Calculated properties

According to HSE06 hybrid DFT, Au substituting for Zn in Ti2TaZn6 (P6/mmm) (1 in 18) has a near-Fermi-level density of states (DOS, window half-width ≈ 0.4 eV) of 0.460 states/eV per atom.

At the DFT (PBEsol) level, the Pb(Sb) defect in Ga1 Hf5 Sb3 (P6_3/mcm) (1 of 12 replaced) shows a near-Fermi-level density of states (DOS, window half-width ≈ 0.4 eV) of 0.414 states/eV per atom.

At the r2SCAN meta-GGA level, the Ir(Ge) defect in D019 Mn3Ge (1 of 6 replaced) shows a near-Fermi-level density of states (DOS, window half-width ≈ 0.4 eV) of 0.745 states/eV per atom, a DOS spin polarization near EF of -30.46 %, a total spin moment ms of the cell of 63.73 μB and a largest local magnetic moment (spin contribution) of 3.672 μB.

According to DFT (PBEsol), the Ag(Cu) defect in Cu1 Ir1 Mo6 (Pm-3) (1 of 4 replaced) has a near-Fermi-level density of states (DOS, window half-width ≈ 0.4 eV) of 0.974 states/eV per atom.